Computed values

We ran DFT (r2SCAN) on CaNb2CN2 (R-3m) and found that its λep⟨(ħω)²⟩ in r²SCAN, including any correction for spin–orbit coupling is 515 meV² and its α²F-weighted log-average phonon energy from r2SCAN, including any correction for SOC is 32.8 meV.
When As4Nb5 (#87) is calculated with DFT (r2SCAN), the λep⟨(ħω)²⟩ in r²SCAN, including any correction for spin–orbit coupling is 160 meV² and the ωln is 19.7 meV.
We ran DFT (r2SCAN) on Sc5ZrN4 (C2/m) and found that its λep⟨(ħω)²⟩ in r²SCAN, including any correction for spin–orbit coupling is 457 meV² and its ωln is 38.2 meV.
When Pd4Si (#65) is calculated with DFT (r2SCAN), the λep⟨(ħω)²⟩ in r²SCAN, including any correction for spin–orbit coupling is 72 meV² and the α²F-weighted log-average phonon energy from r2SCAN, including any correction for SOC is 15.3 meV.